crystal & case & method & remark & result \\
\hline
baddeleyite-type hafnium(IV) oxide & defect pair of an In dopant on a Hf site and an Y dopant on a Hf site, charge -1, spin 1/2, about C1 symmetry, nucleus: O with 2 Hf at 2.10 to 2.13 Å and 1 In at 2.50 Å, with the most spin & hybrid DFT (HSE06) & this charge is never the stable one & Fermi contact hyperfine coupling a_iso of ¹⁷O -43.3 MHz; axial component of the ¹⁷O hyperfine tensor, (A∥ − A_iso)/2 -120 MHz; oxygen-17 quadrupole coupling constant (QCC) -14.3 MHz; η_Q 0.28; Voronoi spin population of the atom 0.793 electrons; s-projected spin magnetization within the atom's PAW sphere 0.011 electrons \\
α-aluminum(III) oxide & defect pair of a Cl dopant on an O site and a Si dopant on an Al site, charge +1, spin 1/2, about C1 symmetry, nucleus: O with 1 Si at 1.73 Å and 3 Al at 1.87 to 2.18 Å, 1.73 Å from the atom with the most spin & r²SCAN on HSE06 geometries & this charge is never the stable one; in a test radical the isotropic part was over 25% off the all-electron value & Fermi contact hyperfine coupling a_iso of ¹⁷O -71.7 MHz; axial component of the ¹⁷O hyperfine tensor, (A∥ − A_iso)/2 -7.14 MHz \\